Simulation summary

Within r²SCAN, K₆BrF₅ in No. 12 is found to have an average partial charge on potassium by Bader partitioning of 0.86 e, an average partial charge on bromine by Bader partitioning of -0.79 e and an average partial charge on fluorine by Bader partitioning of -0.88 e.
Within r²SCAN, AgCo2Se4 in Fd-3m is found to have an average partial charge on silver by Bader partitioning of 0.31 e, an average partial charge on cobalt by Bader partitioning of 0.58 e and an average partial charge on selenium by Bader partitioning of -0.37 e.
Within r²SCAN, Ca₂Ir₃GaGe₄ in No. 115 is found to have an average partial charge on calcium by Bader partitioning of 1.43 e, an average partial charge on iridium by Bader partitioning of -1.24 e, an average partial charge on gallium by Bader partitioning of 0.29 e and an average partial charge on germanium by Bader partitioning of 0.14 e.
Within r²SCAN, Ag6Si2O7 in P2/c is found to have an average partial charge on silver by Bader partitioning of 0.61 e, an average partial charge on silicon by Bader partitioning of 3.30 e and an average partial charge on oxygen by Bader partitioning of -1.47 e.
Within r2SCAN+rVV10, Na₃Tl₃HgBr₈ in No. 166 is found to have an average partial charge on sodium by Bader partitioning of 0.87 e, an average partial charge on thallium by Bader partitioning of 0.68 e, an average partial charge on mercury by Bader partitioning of 0.78 e and an average partial charge on bromine by Bader partitioning of -0.68 e.
La₂ScZn₃ in No. 194 was studied in r²SCAN, where its average partial charge on lanthanum by Bader partitioning equals 0.97 e, its average partial charge on scandium by Bader partitioning equals 1.18 e and its average partial charge on zinc by Bader partitioning equals -1.04 e.
C₂₀H₂₀F₆O₄PS₁₂ in No. 2 was studied in r2SCAN+rVV10, where its average partial charge on carbon by Bader partitioning equals 0.05 e, its average partial charge on hydrogen by Bader partitioning equals 0.09 e, its average partial charge on phosphorus by Bader partitioning equals 3.99 e, its average partial charge on oxygen by Bader partitioning equals -1.10 e, its average partial charge on sulfur by Bader partitioning equals 0.22 e and its average partial charge on fluorine by Bader partitioning equals -0.83 e.
Within r²SCAN, Y3Mg3AuZn2 in P-62m is found to have an average partial charge on yttrium by Bader partitioning of 1.53 e, an average partial charge on magnesium by Bader partitioning of 1.31 e, an average partial charge on gold by Bader partitioning of -3.42 e and an average partial charge on zinc by Bader partitioning of -2.54 e.
Within r2SCAN+U, Li2AgUCl8 in P-1 is found to have an average partial charge on lithium by Bader partitioning of 0.91 e, an average partial charge on silver by Bader partitioning of 0.62 e, an average partial charge on uranium by Bader partitioning of 2.54 e and an average partial charge on chlorine by Bader partitioning of -0.62 e.
Ce₃PuO₈ in No. 65 was studied in r2SCAN+U, where its average partial charge on cerium by Bader partitioning equals 2.42 e, its average partial charge on plutonium by Bader partitioning equals 2.52 e and its average partial charge on oxygen by Bader partitioning equals -1.22 e.
iron(III) phosphate in No. 33 was studied in r2SCAN+U, where its average partial charge on iron by Bader partitioning equals 1.98 e, its average partial charge on phosphorus by Bader partitioning equals 3.90 e and its average partial charge on oxygen by Bader partitioning equals -1.47 e.
Sc₆NbAl₃ in No. 11 was studied in r²SCAN, where its average partial charge on scandium by Bader partitioning equals 1.17 e, its average partial charge on niobium by Bader partitioning equals -1.82 e and its average partial charge on aluminum by Bader partitioning equals -1.74 e.
Ni₅AlAs₂ in No. 71 was studied in r²SCAN, where its average partial charge on nickel by Bader partitioning equals -0.29 e, its average partial charge on aluminum by Bader partitioning equals 1.75 e and its average partial charge on arsenic by Bader partitioning equals -0.14 e.
La2BeSb4 in P-4m2 was studied in r2SCAN+rVV10, where its average partial charge on lanthanum by Bader partitioning equals 1.50 e, its average partial charge on beryllium by Bader partitioning equals 1.31 e and its average partial charge on antimony by Bader partitioning equals -1.08 e.
NbPd₈Cu₂ in No. 12 was studied in r²SCAN, where its average partial charge on niobium by Bader partitioning equals 1.59 e, its average partial charge on palladium by Bader partitioning equals -0.26 e and its average partial charge on copper by Bader partitioning equals 0.25 e.
TlAsS₂O₈ in No. 148 was studied in r²SCAN, where its average partial charge on thallium by Bader partitioning equals 0.89 e, its average partial charge on arsenic by Bader partitioning equals 1.96 e, its average partial charge on sulfur by Bader partitioning equals 4.05 e and its average partial charge on oxygen by Bader partitioning equals -1.37 e.
Within r²SCAN, ScUSe₃ in No. 63 is found to have an average partial charge on scandium by Bader partitioning of 1.78 e, an average partial charge on uranium by Bader partitioning of 1.85 e and an average partial charge on selenium by Bader partitioning of -1.21 e.
Within r²SCAN, ZnSnAsP in No. 9 is found to have an average partial charge on zinc by Bader partitioning of 0.63 e, an average partial charge on tin by Bader partitioning of 0.93 e, an average partial charge on arsenic by Bader partitioning of -0.71 e and an average partial charge on phosphorus by Bader partitioning of -0.85 e.
Within r²SCAN, Ag₃AuSn₆ in No. 14 is found to have an average partial charge on silver by Bader partitioning of -0.27 e, an average partial charge on gold by Bader partitioning of -0.86 e and an average partial charge on tin by Bader partitioning of 0.28 e.
RbBiClF₃ in No. 12 was studied in r²SCAN, where its average partial charge on rubidium by Bader partitioning equals 0.92 e, its average partial charge on bismuth by Bader partitioning equals 2.13 e, its average partial charge on chlorine by Bader partitioning equals -0.74 e and its average partial charge on fluorine by Bader partitioning equals -0.77 e.
AuIrS₂ in No. 166 was studied in r²SCAN, where its average partial charge on gold by Bader partitioning equals 0.15 e, its average partial charge on iridium by Bader partitioning equals 0.62 e and its average partial charge on sulfur by Bader partitioning equals -0.38 e.
Within r²SCAN, Hf3Pd12Al in P4/mmm is found to have an average partial charge on hafnium by Bader partitioning of 1.84 e, an average partial charge on palladium by Bader partitioning of -0.59 e and an average partial charge on aluminum by Bader partitioning of 1.60 e.
Within r2SCAN+rVV10, CsSnS₃ in No. 2 is found to have an average partial charge on cesium by Bader partitioning of 0.83 e, an average partial charge on tin by Bader partitioning of 1.63 e and an average partial charge on sulfur by Bader partitioning of -0.82 e.
Within r²SCAN, NiPt₅Al₂ in No. 55 is found to have an average partial charge on nickel by Bader partitioning of 0.30 e, an average partial charge on platinum by Bader partitioning of -0.93 e and an average partial charge on aluminum by Bader partitioning of 2.17 e.